First-principles data

Compound, Symmetry, System, Functional, Remark, Result
Ca6Mg2O, Fm-3m, "(111) surface, 17.5 Å film", MACE-MPA-0 (machine-learned potential), -, surface energy 0.43 J/m²
CaScTiPt2, I-4m2, "(100) surface, 10.9 Å film", HSE06, -, theoretical band gap 0.00 eV
rhombohedral LaIrAl2, "R3m, rhombohedral", "Ni_{Ir} defect, substituted fraction x = 1/16", r2SCAN, -, density of states within about 0.4 eV of the Fermi level 0.645 states/eV per atom
monoclinic ordered Hf0.75Ti0.25O2, "Pm, monoclinic", "La_{Hf} defect (site 3 of 3), substituted fraction x = 1/12", HSE06, doubtful: two programs disagree under PBEsol, substitution energy 3.14 eV
Ni3InAl2, -, "(110) film, about 8 Å thick (on the ordered crystal's own axes), with Ga for the outermost Al", r²SCAN-L, -, theoretical band gap 0.00 eV
Hf3Rh2Al3, P-62m, "Ge substituting for Al, 1 in 9", MACE-MPA-0 (machine-learned potential), -, substitution energy -0.15 eV
cubic Ba2YbReO6, "Fm-3m, cubic", "As_{O} defect, substituted fraction x = 1/24", PBEsol, "doubtful: the run may have ended in a false, metastable or unconverged electronic or spin state", density of states within about 0.4 eV of the Fermi level 0.976 states/eV per atom
trigonal YPd3AuB, "P-31m, trigonal", -, BEEF-vdW, -, density of states within about 0.4 eV of the Fermi level 0.400 states/eV per atom